Calculated properties

| compound | space group | case | theory | result |
|---|---|---|---|---|
| ordered W0.5Mo0.5S2 | - | free-standing 2D crystal, +1% biaxial strain in its plane | PBEsol | electron affinity 4.2 eV |
| Ti4CN | I-4m2, no. 119 | -0.5% biaxial strain in the (001) plane | rSCAN | volume 13 Å³/atom |
| GaY3C | Pm-3m, no. 221 | - | PBEsol | volume 22 Å³/atom |
| ordered In0.5Ga0.5P | P3m1, no. 156 | - | GFN1-xTB (tight binding) | volume 24 Å³/atom |